Simulation summary

A complex of sulfur substituting for oxygen and zirconium substituting for silicon in α-quartz SiO₂ (M_tot = 1 μ_B at q = +1, M_tot = 0 μ_B at q = 0) was studied in HSE06 (remark: it has rearranged away from the named sites; one vibration describes it poorly; such values missed their lab check), where its Huang Rhys factor (charge +1, from the geometry of charge 0) equals 60, its effective phonon energy (charge +1, along the +1/0 configuration coordinate) equals 20 meV, its Huang Rhys factor (charge 0, from the geometry of charge +1) equals 68, its effective phonon energy (charge 0, along the +1/0 configuration coordinate) equals 18 meV, its emission width at 0 K (electron capture at charge +1) equals 0.52 eV and its emission width at 0 K (hole capture at charge 0) equals 0.51 eV.